First-principles data

Q: What does PBE0-D3(BJ) on r2SCAN+rVV10 geometries give for the reaction Si-H + H2S → Si-SH + H2 of one molecule with one Si-H bond in hydrogenated amorphous SiC with 42 atomic percent hydrogen (simulated as Si₄₀C₄₄H₆₀) (mean over 3 typical bonds) (remark: the same calculation in r2SCAN+rVV10 missed its lab check on reaction energies; the glass is a bond-switching model)?
A: The reaction energy (from the free gas and the empty glass, with the by-product removed to the gas, negative if favourable) is 0.23 eV.

Q: What does RPBE//rev-vdW-DF2 give for SiH₃Cl* → SiH₃* + Cl* on Ni/Si-terminated NiSi(111) with 6.9 Cl per nm² already adsorbed (1.16 nm² cell) (remark: not checked against measurements; the layer rearranges into a higher form than its reference, and a lower one may exist)?
A: The reaction energy (each species adsorbed separately) is 0.59 eV.

Task: estimate the RPBE//rev-vdW-DF2 result for the reaction SiH₃Cl* → SiH₂Cl* + H* on Si-terminated TaSi₂(101̄2) precovered with 7.9 CH₃ per nm² (1.53 nm² cell) (remark: not checked against measurements; the surface itself rearranges; an adsorbed state may be short-lived; it may split as it lands; the layer has a lower arrangement that the search missed).
Answer: reaction energy (each species adsorbed separately) -0.92 eV

Q: What does RPBE//r2SCAN+rVV10 give for the reaction Sb (adatom) + P (top layer) → Sb (top layer) + P (adatom) (an adatom's exchange into the top layer) on unpassivated clean InP(110) surface (1.47 nm² cell) (remark: not checked against measurements)?
A: The reaction energy is 0.58 eV.

Q: What does r2SCAN+rVV10 give for the etch step (*C)3CH + Cl(g) → (*C)3C• + HCl(g) (Cl• taking H) on H-terminated diamond(111) with one H per top C atom (0.88 nm² cell) (remark: not checked against measurements; without the halogen atom's spin-orbit coupling)?
A: The reaction energy (from the separated reactants to the separated products) is -0.21 eV.

Task: estimate the rev-vdW-DF2//r2SCAN+rVV10 result for the reaction C5H5* + H* → CpH (ligand's removal by adsorbed hydrogen; following CpH → C5H5* + H*) on bare Ta(110) surface (1.23 nm² cell) (remark: not checked against measurements; its electronic state is in doubt).
Answer: reaction energy (to the adsorbed products, before desorption) 0.92 eV and desorption energy of the gaseous product 2.93 eV

Task: estimate the RPBE//rev-vdW-DF2 result for the elementary step Ir(CH₂CHCH₂)(CO)₃* + H* → Ir(CO)₃* + CH₃CHCH₂* on Ir(100) (remark: this method puts whole depositions too far uphill).
Answer: reaction energy (each species adsorbed separately) -0.23 eV

Task: estimate the rev-vdW-DF2//r2SCAN+rVV10 result for the etch step ClF3(g) → ClF (near the surface, with no covalent bond to it) + F (held as an anion, near the surface but with no covalent bond to it) + F (on the site's own Si), with the surface's Si-Si parted (the first reaction of ClF3 near the Si-Si dimer bond of (*Si)2(*SiCl)SiCl) on Si(100)-2×1 with the dangling bond of every dimer atom saturated by one Cl (1.18 nm² cell) (remark: not checked against measurements; the path was followed in a higher electronic state).
Answer: reaction energy (from the separated reactants to the product) -0.61 eV

Q: What does r2SCAN+rVV10//rev-vdW-DF2 give for the reaction Cu(cyclo[CH2CH2CHCHCH2CHCHCH])(hfac)* → Cu(hfac)* + cyclo[CH2CH2CHCHCH2CHCHCH]* on Al/Cu-terminated θ-CuAl2(101) (hfac: hexafluoroacetylacetonate) (remark: this method puts whole depositions too far uphill; a bond is so stretched that an adsorbate may be little more than its pieces)?
A: The reaction energy (each species adsorbed separately) is -0.49 eV.

Q: What does r2SCAN+rVV10 give for the reaction NMe2* → NMe* + CH3* (ligand's decomposition on a metal; following HNMe2 → NMe2* + H) on bare Co(0001) surface (0.84 nm² cell) (remark: not checked against measurements)?
A: The reaction energy is -0.41 eV and the reaction energy (to the product, at the best site found) is -0.72 eV.

Task: estimate the RPBE//rev-vdW-DF2 result for the reaction Ni(Cp)* + H* → Ni* + CpH* on Al-terminated Ni2Al3(10-11) (remark: this method puts whole depositions too far uphill).
Answer: reaction energy (each species adsorbed separately) 0.97 eV

Q: What does r2SCAN+rVV10 give for the reaction C3H7* → H* + C3H6(g) (β-hydride elimination; the group's β H atom goes to the Ge atom that bore the alkyl) at the two atoms of one dimer (Ge-C3H7 and Ge-H) on hydrogen-passivated (2×1) reconstruction of the germanium (001) surface, outside the reaction site (2.56 nm² cell) (remark: not checked against measurements)?
A: The reaction energy (to the separated products) is 1.48 eV, the reaction energy (to the adsorbed products, before desorption) is 1.24 eV and the desorption energy of the gaseous product is 0.24 eV.

Task: estimate the RPBE//rev-vdW-DF2 result for the reaction ZrCl4* + AlI3* → AlClI3* + ZrCl3* on Al-terminated D023-ZrAl3(110) (remark: this method puts whole depositions too far uphill).
Answer: reaction energy (each species adsorbed separately) 1.28 eV

Q: What does rev-vdW-DF2 on r2SCAN+rVV10 geometries give for the reaction S-S + HCl → S-Cl + H-S of one molecule with one S-S bond in GeS₂ (amorphous) (lowest found in a search over such bonds) (remark: the same calculation in r2SCAN+rVV10 missed its lab check on reaction energies; a learned potential made the glass)?
A: The reaction energy (from the free gas and the empty glass, negative if favourable) is -0.24 eV.

Task: estimate the rev-vdW-DF2//r2SCAN+rVV10 result for the reaction N-H* + Sn(NMe2)4 → N-Sn(NMe2)3* + HNMe2 (first ligand exchange) on NH-terminated TiN(111) with NH at every N site of the next layer (0.93 nm² cell) (remark: not checked against measurements).
Answer: reaction energy (from the separated reactants to the separated products) -0.91 eV, reaction energy (from the separated reactants to the adsorbed products, before desorption) -1.27 eV and desorption energy of the gaseous product 0.36 eV

Q: What does RPBE//r2SCAN+rVV10 give for the reaction 2 N (adatoms) → N2(g) (desorption of a group V dimer) at two adatoms in neighbouring hollows (bare N and bare N) on clean GaN(0001) with N adatoms, strained by −1.5% in its plane (not counting the cost of moving one adatom there from the 2×2 pattern, 1.02 nm² cell) (remark: not checked against measurements)?
A: The reaction energy (to the separated products) is -0.53 eV.

Task: estimate the rev-vdW-DF2//r2SCAN+rVV10 result for the reaction O-H* + O-Ni(iPr-amd)* → (O)2Ni* + HiPr-amd (later ligand exchange; following O-H* + Ni(iPr-amd)2 → O-Ni(iPr-amd)* + HiPr-amd; the grafted Ni is bonded to one O of the surface; iPr-amd = N,N'-diisopropylacetamidinato) on a-SiO₂ surface, OH coverage 4.1 nm⁻² (1.45 nm² cell) (remark: not checked against measurements; may be largely strain; one patch of a glass that a learned potential made).
Answer: reaction energy (to the separated products) 2.09 eV, reaction energy (to the adsorbed products, before desorption) -0.16 eV and desorption energy of the gaseous product 2.25 eV

Q: What does RPBE//r2SCAN+rVV10 give for the reaction GeH3* → GeH2* + H* (decomposition of an adsorbed fragment; the group's H moves to a surface Si atom that is three or more bonds from its site) at the two atoms of one dimer (Si-GeH3 and Ge-H) on otherwise unpassivated Si(001)-(2×1) (2.36 nm² cell) (remark: not checked against measurements; a bare dimer is flat rather than buckled in some state)?
A: The reaction energy is 0.53 eV and the reaction energy (to the product, at the best site found) is -0.85 eV.

Task: estimate the PBE0-D3(BJ) on r2SCAN+rVV10 geometries result for the reaction Si-H + HBr → Si-Br + H2 of one molecule with one Si-H bond in Si-rich hydrogenated amorphous silicon nitride (a-SiN:H, 13 at.% H, Si₅₂N₅₆H₁₆ supercell) (at one 1.48 Å bond picked as typical, with the attacked Si bonded to 1 H and 3 N, and the leaving H to 1 Si) (remark: the same calculation in r2SCAN+rVV10 missed its lab check on reaction energies; the glass is a bond-switching model; the molecule splits at another bond first).
Answer: reaction energy (from the free gas and the empty glass, with the by-product removed to the gas, negative if favourable) -0.92 eV

Task: estimate the r2SCAN+rVV10//rev-vdW-DF2 result for the Langmuir–Hinshelwood step Mo(acac)2* + O* → Mo(acac)* + CH₃C(O)₂CHC(CH₃)O* over Mo(111) (acac: acetylacetonate) (remark: this method puts whole depositions too far uphill).
Answer: reaction energy (each species adsorbed separately) 0.49 eV

Q: What does r2SCAN+rVV10//rev-vdW-DF2 give for the reaction C2H4* → CH2CH* + H* on Rh(100) (remark: not checked against measurements)?
A: The reaction energy (each species adsorbed separately) is -0.32 eV.

Task: estimate the optB88-vdW//rev-vdW-DF2 result for the elementary step CH₂CHCHCO* → CH₂CCHCO* + H* at the Al/Ru-terminated (110) surface of RuAl (remark: not checked against measurements).
Answer: reaction energy (each species adsorbed separately) 0.07 eV

Task: estimate the RPBE//rev-vdW-DF2 result for the reaction step c-C5H5* → CHCHCHCHCH* over Pt(111) (remark: not checked against measurements).
Answer: reaction energy (each species adsorbed separately) 0.45 eV

Task: estimate the rev-vdW-DF2 result for HfNF₂(ads) → HfF₂(ads) + N(ads) on HfN(100) (Hf/N termination) (remark: this method puts whole depositions too far uphill).
Answer: reaction energy (each species adsorbed separately) 2.26 eV